Computed values

DFT (r2SCAN) gives neutral V_Na (6-fold site) in sodium ferrate [Cmcm] (supercell size: 28 atoms, reference: pure elements) (remark: doubtful: it includes the strain energy of another functional's geometry) an energy of formation of 4.40 eV. PET-MAD-S 1.6 (machine-learned potential) gives a neutral Ge-on-P antisite in GeP3 [R-3m] (32-atom cell, Ge-rich) an energy of formation of 0.42 eV. DFT-PBE predicts that neutral V_O in BaTa3O6 [Cm] (supercell size: 30 atoms, reference: pure elements) (remark: doubtful: it includes the strain energy of another functional's geometry) has an energy of formation of 5.21 eV. DFT-PBEsol predicts that a neutral Ti-on-Si antisite (site 2 of 2) in HfTiSi2O8 [I-4m2] (36-atom cell, from the pure elements) (remark: doubtful: it includes the strain energy of another functional's geometry) has an energy of formation of 0.17 eV. LAK gives neutral V_H in lutetium dihydride [I4/mmm] (H-rich chemical potentials, 24 atoms per supercell, biaxial ε∥ = -2% in (001)) (remark: doubtful: it includes the strain energy of another functional's geometry) an energy of formation of 1.38 eV. DFT-PBE predicts that neutral V_O (site 5 of 6) in La3YO6 [P3m1] (supercell size: 30 atoms, reference: pure elements) has an energy of formation of 6.35 eV. DFT-PBEsol predicts that a neutral Cr vacancy in FeCr2O4 [Fd-3m] (28-atom cell, from the pure elements) (remark: doubtful) has an energy of formation of 0.80 eV. DFT (LDA) gives neutral Na_Ti (6-fold site) in sodium bismuth titanate [R3] (supercell size: 30 atoms, reference: pure elements) (remark: doubtful: it includes the strain energy of another functional's geometry) an energy of formation of 9.34 eV.